First-principles data

Within r2SCAN meta-GGA, an N dangling bond back-bonded to two Si with F added, near the interface of Si<sub>3</sub>N<sub>4</sub> with the polar faces of Al<sub>0.25</sub>Ga<sub>0.75</sub>N (interface 1, a-Si<sub>3</sub>N<sub>4</sub> on the metal face of Al<sub>0.25</sub>Ga<sub>0.75</sub>N(0001), 3.3 Å into the Si<sub>3</sub>N<sub>4</sub>) (remark: one site in one model; a lower structure may be missing; the passivant doesn't stay bonded at the defect; the defect moves or rebonds away from this site; the same calculation in HSE06 missed its lab check) is found to have a thermodynamic charge transition level ε(-1/-2) referenced to the Al<sub>0.25</sub>Ga<sub>0.75</sub>N valence band maximum of 1.44 eV.